Computed values

Ti2Cl3Br3, atomically thin sheet
functional: r2SCAN+rVV10
largest spin moment on one atom: 0.823 μB

TiN, film, in (110) orientation,, about 9 Å thick, with chromium in place of the outermost titanium
functional: PBE
remark: doubtful
largest spin moment on one atom: 1.403 μB